Computed values

## Ir2In2B (Immm)
DFT-r2SCAN results
Ir 5d electron count per atom (filled states): 8.0
band center ε_5d − EF of occupied Ir states: -3.52 eV
In 5s electron count per atom (filled states): 1.1
band center ε_5s − EF of occupied In states: -6.45 eV
In 5p electron count per atom (filled states): 2.0
band center ε_5p − EF of occupied In states: -4.42 eV

## Ti2AsSe6 (C2/m)
r²SCAN+rVV10 results
rigidity modulus: 16.2 GPa
E-modulus: 42.1 GPa
Poisson's ratio: 0.30
mass density: 5.15 g/cm3
bulk modulus (K): 27.3 GPa
AU: 7.1

## KAgPtF6 (P-31c)
DFT-r2SCAN results
me* (∥ ab): 2.1 m₀
electron effective mass along c: 1.8 m₀

## Ca2Rh3P2 (C2/m)
DFT-r2SCAN results
remark: metallic, and in good metals electrons carry most of the heat
Pugh ratio (K/G): 2.07
longitudinal wave velocity: 4.73 km s⁻¹
transverse speed of sound: 2.56 km s⁻¹
average sound velocity: 2.86 km s⁻¹
Debye temperature θD: 328 K
κL,min: 0.81 W/m·K

## LiCa2YSe4 (P2/m)
DFT-r2SCAN results
mean Bader effective charge QB of Li: 0.91 e
mean Bader effective charge QB of Ca: 1.49 e
mean Bader effective charge QB of Y: 1.98 e
mean Bader effective charge QB of Se: -1.47 e

## Sr2CaSbO6 (C2/m)
DFT-HSE06 results
calculated minimum direct band gap: 0.35 eV

## HoPdSn (P-62m)
DFT-r2SCAN results
N(EF): 0.32 per eV per atom

## CuSeO3 (P-1)
r²SCAN+U results
Se–O nearest-neighbor distance: 1.67 angstrom
Cu–O nearest-neighbor distance: 1.92 angstrom

## Li5NI2 (Immm)
DFT-r2SCAN results
single-crystal elastic constant C44: 11.7 GPa
single-crystal elastic constant C55: 8.0 GPa
single-crystal elastic constant C66: 22.7 GPa

## Y5As4Te (Immm)
r²SCAN+rVV10 results
plasma energy: 3.22 eV
√⟨v_F²⟩: 7.41 ×10⁵ m/s
ρ0λ product: 36.1 ×10⁻¹⁶ Ω m²
smallest intraband plasma frequency: 2.71 eV
maximum plasma energy ħω_p: 3.59 eV
ρλ product along the best axis: 29.5 ×10⁻¹⁶ Ω m²

## La2YBi3 (P-3m1)
r²SCAN+rVV10 results
mean Bader effective charge QB of La: 1.55 e
mean Bader effective charge QB of Y: 1.71 e
mean Bader effective charge QB of Bi: -1.60 e

## C14H14N8NiO2 (P2_1/c)
r²SCAN+rVV10 results
hole effective mass along [010]: 2.1 m₀
hole effective mass along the c axis: 2.3 m₀

## TiPt6Zn5 (C2/m)
DFT-r2SCAN results
remark: metallic, and in good metals electrons carry most of the heat
Pugh ratio (K/G): 2.66
longitudinal wave velocity: 4.50 km s⁻¹
transverse speed of sound: 2.25 km s⁻¹
average sound velocity: 2.53 km s⁻¹
Debye temperature θD: 309 K
κL,min: 0.85 W/m·K

## C5H8N10 (P2_1)
r²SCAN+SOC results
r2SCAN gap with SOC: 3.48 eV

## HgHF3 (P2_1/c)
DFT-r2SCAN results
volume per atom: 12.4 Å3/atom

## Hf2NiPd (C2/m)
DFT-r2SCAN results
spectral width of the indefinite-permittivity range: 0.00 eV
⟨ε2^inter⟩ (800–2500 nm): 46